DFT results

Formula & Symmetry & System & Method & Remark & Result \\
\hline
GaF$_{3}$ (gallium fluoride) & Cmcm & mobile electrons & r2SCAN + spin-orbit coupling & - & thermopower at room temperature for a doping level of 1e+18 cm⁻³ -408 μV/K; thermopower at room temperature for a doping level of 1e+19 cm⁻³ -217 μV/K; thermopower at room temperature for a doping level of 1e+20 cm⁻³ -70 μV/K \\
Sr$_{2}$MgCrN$_{4}$ (strontium magnesium chromium nitride) & Pmmn & positive charge carriers (holes) & r2SCAN + spin-orbit coupling & The undoped crystal's own electrons and holes change the coefficient by 10 μV/K or more up to 10¹⁸ per cm³ at 900 K, and the second set's often at heavier doping and lower temperature too. Those values hang on the gap, and on giving electrons and holes the same relaxation time. r2SCAN usually makes a gap too narrow. HSE06 gives these bands a gap of 1.97 eV & thermopower at room temperature for a doping level of 1e+18 cm⁻³ 608 μV/K; thermopower at room temperature for a doping level of 1e+19 cm⁻³ 411 μV/K; thermopower at room temperature for a doping level of 1e+20 cm⁻³ 229 μV/K; thermopower at room temperature for a doping level of 1e+21 cm⁻³ 93 μV/K \\
orthorhombic O$_{7}$Pb$_{2}$Sb$_{2}$ & Ima2 & positive charge carriers (holes) & r2SCAN + spin-orbit coupling & - & thermopower at room temperature for a doping level of 1e+18 cm⁻³ 705 μV/K; thermopower at room temperature for a doping level of 1e+19 cm⁻³ 507 μV/K; thermopower at room temperature for a doping level of 1e+20 cm⁻³ 311 μV/K; thermopower at room temperature for a doping level of 1e+21 cm⁻³ 128 μV/K \\
TiSnO4 & Cmmm & holes & r2SCAN + spin-orbit coupling & - & thermopower at room temperature for a doping level of 1e+18 cm⁻³ 560 μV/K; thermopower at room temperature for a doping level of 1e+19 cm⁻³ 363 μV/K; thermopower at room temperature for a doping level of 1e+20 cm⁻³ 177 μV/K; thermopower at room temperature for a doping level of 1e+21 cm⁻³ 54 μV/K \\
ordered In$_{0.5}$Ga$_{0.5}$N & I$\bar{4}$2d & positive charge carriers (holes) & r2SCAN + spin-orbit coupling & The undoped crystal's own electrons and holes change the coefficient by 10 μV/K or more up to 10¹⁹ per cm³ at 900 K, and the second set's often at heavier doping and lower temperature too. Those values hang on the gap, and on giving electrons and holes the same relaxation time. r2SCAN usually makes a gap too narrow. HSE06 gives these bands a gap of 1.50 eV & thermopower at room temperature for a doping level of 1e+18 cm⁻³ 607 μV/K; thermopower at room temperature for a doping level of 1e+19 cm⁻³ 411 μV/K; thermopower at room temperature for a doping level of 1e+20 cm⁻³ 229 μV/K; thermopower at room temperature for a doping level of 1e+21 cm⁻³ 83 μV/K \\
NaCl$_{3}$ (sodium chloride) & Pnma & mobile electrons & r2SCAN + spin-orbit coupling & - & thermopower at room temperature for a doping level of 1e+18 cm⁻³ -736 μV/K; thermopower at room temperature for a doping level of 1e+19 cm⁻³ -538 μV/K; thermopower at room temperature for a doping level of 1e+20 cm⁻³ -341 μV/K; thermopower at room temperature for a doping level of 1e+21 cm⁻³ -152 μV/K \\
HfSnO$_{4}$ (hafnium tin oxide) & Cmmm & mobile electrons & r2SCAN + spin-orbit coupling & - & thermopower at room temperature for a doping level of 1e+18 cm⁻³ -364 μV/K; thermopower at room temperature for a doping level of 1e+19 cm⁻³ -178 μV/K; thermopower at room temperature for a doping level of 1e+20 cm⁻³ -52 μV/K \\
YBiO$_{4}$ (yttrium bismuth oxide) & I4$_{1}$/a & mobile electrons & r2SCAN + spin-orbit coupling & - & thermopower at room temperature for a doping level of 1e+18 cm⁻³ -373 μV/K; thermopower at room temperature for a doping level of 1e+19 cm⁻³ -186 μV/K; thermopower at room temperature for a doping level of 1e+20 cm⁻³ -58 μV/K \\
CuMg$_{2}$GaS$_{4}$ (copper magnesium gallium sulfide) & I$\bar{4}$2m & mobile electrons & HSE06 + spin-orbit coupling & - & thermopower at room temperature for a doping level of 1e+18 cm⁻³ -313 μV/K; thermopower at room temperature for a doping level of 1e+19 cm⁻³ -136 μV/K; thermopower at room temperature for a doping level of 1e+20 cm⁻³ -36 μV/K \\
Li$_{2}$BeH$_{4}$ (lithium beryllium hydride) & P2$_{1}$/c & positive charge carriers (holes) & HSE06 + spin-orbit coupling & - & thermopower at room temperature for a doping level of 1e+18 cm⁻³ 623 μV/K; thermopower at room temperature for a doping level of 1e+19 cm⁻³ 428 μV/K; thermopower at room temperature for a doping level of 1e+20 cm⁻³ 250 μV/K; thermopower at room temperature for a doping level of 1e+21 cm⁻³ 114 μV/K \\
BCa$_{2}$FN$_{2}$ & Pnma & positive charge carriers (holes) & r2SCAN + spin-orbit coupling & - & thermopower at room temperature for a doping level of 1e+18 cm⁻³ 530 μV/K; thermopower at room temperature for a doping level of 1e+19 cm⁻³ 333 μV/K; thermopower at room temperature for a doping level of 1e+20 cm⁻³ 152 μV/K; thermopower at room temperature for a doping level of 1e+21 cm⁻³ 34 μV/K \\
Y3InO6 & Cmc21 & electrons & HSE06 + spin-orbit coupling & - & thermopower at room temperature for a doping level of 1e+18 cm⁻³ -400 μV/K; thermopower at room temperature for a doping level of 1e+19 cm⁻³ -210 μV/K; thermopower at room temperature for a doping level of 1e+20 cm⁻³ -68 μV/K \\
PrRhGe3 & I4mm & electrons & HSE06 & - & thermopower at room temperature for a doping level of 1e+18 cm⁻³ 0 μV/K; thermopower at room temperature for a doping level of 1e+19 cm⁻³ 0 μV/K; thermopower at room temperature for a doping level of 1e+20 cm⁻³ 0 μV/K; thermopower at room temperature for a doping level of 1e+21 cm⁻³ 0 μV/K \\
SeTe$_{2}$ & P6$_{3}$mc & positive charge carriers (holes) & r2SCAN + spin-orbit coupling & The undoped crystal's own electrons and holes change the coefficient by 10 μV/K or more up to 10¹⁹ per cm³ at 600 K and up to 10²⁰ at 900 K, and the second set's often at heavier doping and lower temperature too. Those values, of which some even have their sign reversed, hang on the gap, and on giving electrons and holes the same relaxation time. r2SCAN usually makes a gap too narrow. HSE06 gives these bands a gap of 0.41 eV & thermopower at room temperature for a doping level of 1e+18 cm⁻³ 593 μV/K; thermopower at room temperature for a doping level of 1e+19 cm⁻³ 402 μV/K; thermopower at room temperature for a doping level of 1e+20 cm⁻³ 228 μV/K; thermopower at room temperature for a doping level of 1e+21 cm⁻³ 85 μV/K \\
B$_{2}$Ga$_{2}$O$_{7}$Sr & R32 & mobile electrons & HSE06 + spin-orbit coupling & - & thermopower at room temperature for a doping level of 1e+18 cm⁻³ -416 μV/K; thermopower at room temperature for a doping level of 1e+19 cm⁻³ -224 μV/K; thermopower at room temperature for a doping level of 1e+20 cm⁻³ -75 μV/K \\
ordered BaSe$_{0.5}$S$_{0.5}$ & R$\bar{3}$m & mobile electrons & r2SCAN + spin-orbit coupling & - & thermopower at room temperature for a doping level of 1e+18 cm⁻³ -500 μV/K; thermopower at room temperature for a doping level of 1e+19 cm⁻³ -305 μV/K; thermopower at room temperature for a doping level of 1e+20 cm⁻³ -128 μV/K; thermopower at room temperature for a doping level of 1e+21 cm⁻³ -32 μV/K \\
Zr-Pd-In-Bi compound Zr$_{2}$Pd$_{2}$InBi & I$\bar{4}$2d & mobile electrons & r2SCAN + spin-orbit coupling & The undoped crystal's own electrons and holes change the coefficient by 10 μV/K or more up to 10¹⁹ per cm³ at 600 K and up to 10²⁰ at 900 K, and the second set's often at heavier doping and lower temperature too. Those values hang on the gap, and on giving electrons and holes the same relaxation time. HSE06 gives these bands a gap of 0.56 eV & thermopower at room temperature for a doping level of 1e+18 cm⁻³ -568 μV/K; thermopower at room temperature for a doping level of 1e+19 cm⁻³ -371 μV/K; thermopower at room temperature for a doping level of 1e+20 cm⁻³ -181 μV/K; thermopower at room temperature for a doping level of 1e+21 cm⁻³ -44 μV/K \\
Hf$_{2}$ZrN$_{4}$ (hafnium zirconium nitride) & Cmcm & mobile electrons & HSE06 + spin-orbit coupling & - & thermopower at room temperature for a doping level of 1e+18 cm⁻³ -453 μV/K; thermopower at room temperature for a doping level of 1e+19 cm⁻³ -260 μV/K; thermopower at room temperature for a doping level of 1e+20 cm⁻³ -95 μV/K; thermopower at room temperature for a doping level of 1e+21 cm⁻³ -20 μV/K \\
AlPSiSr$_{2}$ & P2$_{1}$/m & mobile electrons & HSE06 + spin-orbit coupling & - & thermopower at room temperature for a doping level of 1e+18 cm⁻³ -544 μV/K; thermopower at room temperature for a doping level of 1e+19 cm⁻³ -347 μV/K; thermopower at room temperature for a doping level of 1e+20 cm⁻³ -163 μV/K; thermopower at room temperature for a doping level of 1e+21 cm⁻³ -41 μV/K \\
PoYb & Fm$\bar{3}$m & mobile electrons & r2SCAN + spin-orbit coupling & The undoped crystal's own electrons and holes change the coefficient by 10 μV/K or more up to 10²⁰ per cm³ at 300 K, up to 10²¹ at 600 K and up to 10²¹ at 900 K, and the second set's often at heavier doping and lower temperature too. Those values hang on the overlap, and on giving electrons and holes the same relaxation time. r2SCAN can close a real gap. HSE06 gives these bands a gap of 0.45 eV & thermopower at room temperature for a doping level of 1e+18 cm⁻³ -72 μV/K; thermopower at room temperature for a doping level of 1e+19 cm⁻³ -72 μV/K; thermopower at room temperature for a doping level of 1e+20 cm⁻³ -71 μV/K; thermopower at room temperature for a doping level of 1e+21 cm⁻³ -42 μV/K \\
SrSnOTe & Pnma & holes & HSE06 + spin-orbit coupling & - & thermopower at room temperature for a doping level of 1e+18 cm⁻³ 470 μV/K; thermopower at room temperature for a doping level of 1e+19 cm⁻³ 273 μV/K; thermopower at room temperature for a doping level of 1e+20 cm⁻³ 100 μV/K; thermopower at room temperature for a doping level of 1e+21 cm⁻³ 23 μV/K \\
Rb2SrP2O7 & C2/c & electrons & r2SCAN + spin-orbit coupling & - & thermopower at room temperature for a doping level of 1e+18 cm⁻³ -400 μV/K; thermopower at room temperature for a doping level of 1e+19 cm⁻³ -210 μV/K; thermopower at room temperature for a doping level of 1e+20 cm⁻³ -69 μV/K \\
C$_{11}$H$_{8}$Cl$_{2}$N$_{2}$OZn & C2/c & mobile electrons & HSE06 + spin-orbit coupling & The electrons are so heavy that they may hop rather than move in bands, which the calculation assumes & thermopower at room temperature for a doping level of 1e+18 cm⁻³ -657 μV/K; thermopower at room temperature for a doping level of 1e+19 cm⁻³ -459 μV/K; thermopower at room temperature for a doping level of 1e+20 cm⁻³ -263 μV/K; thermopower at room temperature for a doping level of 1e+21 cm⁻³ -79 μV/K \\
BaNb$_{2}$O$_{6}$ (barium niobium oxide) & Pbam & mobile electrons & HSE06 + spin-orbit coupling & - & thermopower at room temperature for a doping level of 1e+18 cm⁻³ -562 μV/K; thermopower at room temperature for a doping level of 1e+19 cm⁻³ -365 μV/K; thermopower at room temperature for a doping level of 1e+20 cm⁻³ -183 μV/K; thermopower at room temperature for a doping level of 1e+21 cm⁻³ -75 μV/K \\